DFT results

Within DFT-r2SCAN, ThZnAsN (R-3m) is found to have a formation energy of -1.3 eV/atom.
Within DFT-r2SCAN, the 119Sn Mössbauer spectrum of Ag14SnGe (Amm2) is found to have a Sn isomer shift δ (vs. CaSnO3 or SnO2) of 2.17 mm/s, a Sn quadrupole splitting of -0.35 mm/s, a V_zz at the Sn nucleus of 4.18 ×10²¹ V/m² and an electric field gradient asymmetry η at the tin nucleus of 0.00.
VCo3 (P63/mmc) was studied in DFT-r2SCAN, where its distance between nearest cobalt atoms equals 2.43 Å and its nearest-neighbour bond length d(V–Co) equals 2.45 Å.
Within r2SCAN+rVV10, Cs2AgNbS4 (Fddd) is found to have an energy separation ΔE to the next valence band of 0.00 eV.
Within r2SCAN+rVV10, InHfTe2 (R3m) is found to have an In-5s N(E_F) per eV per In atom of 0.064, an In-5p N(E_F) per eV per In atom of 0.59, a Hf-5d N(E_F) per eV per Hf atom of 0.88, a Te-5s N(E_F) per eV per Te atom of 0.019 and a Te-5p N(E_F) per eV per Te atom of 0.082.
Within DFT-r2SCAN, MnPtZn2 (Pmmn) is found to have a C11 of 254 GPa, a C12 of 97.3 GPa, a C13 of 82.3 GPa, a C22 of 231 GPa, a C23 of 112 GPa and a C33 of 200 GPa.
Within DFT-r2SCAN, Y2AgGa (Fm-3m) is found to have a Bader partial charge averaged over Y sites of 1.57 e, a Bader partial charge averaged over Ag sites of -1.41 e and a Bader partial charge averaged over Ga sites of -1.73 e.
Within DFT-r2SCAN, Rh4Ir5 (Immm) is found to have an interband ε_2 at 3 eV of 16 and an interband ε_2 at 5 eV of 4.3.
Within DFT-r2SCAN, Ca2ZrTaN4 (P2/m) is found to have a V_zz at the Zr nucleus of 2.74 ×10²¹ V/m², an electric field gradient asymmetry η at the zirconium nucleus of 0.01, an abs(C_Q) for Zr of 11.7 MHz, a highest pure quadrupole resonance frequency of zirconium of 3.50 MHz, a V_zz at the Ta nucleus of -8.32 ×10²¹ V/m² and an electric field gradient asymmetry η at the tantalum nucleus of 0.05.
Within r2SCAN+rVV10, Rb2K2ZnAs2 (R-3m) is found to have a mean atomic volume of 38 A^3/atom.
CaLa4Zn5 (P4/mmm) was studied in DFT-r2SCAN, where its plasma frequency equals 3.65 eV, its root-mean-square Fermi velocity equals 4.13 ×10⁵ m/s, its product of electrical resistivity ρ and carrier mean free path λ equals 17.7 ×10⁻¹⁶ Ω m², its smallest principal plasma frequency equals 3.23 eV, its largest intraband plasma frequency equals 3.84 eV and its resistivity–mean free path product along the best axis equals 15.5 ×10⁻¹⁶ Ω m².
Within DFT-r2SCAN, CaNiCuSi2 (I-4m2) is found to have an abs(C_Q) for Ni of 0.690 MHz, a highest pure quadrupole resonance frequency of nickel of 0.345 MHz, a V_zz at the Cu nucleus of 0.81 ×10²¹ V/m², an electric field gradient asymmetry η at the copper nucleus of 0.00, an abs(C_Q) for Cu of 4.30 MHz and a highest pure quadrupole resonance frequency of copper of 2.15 MHz.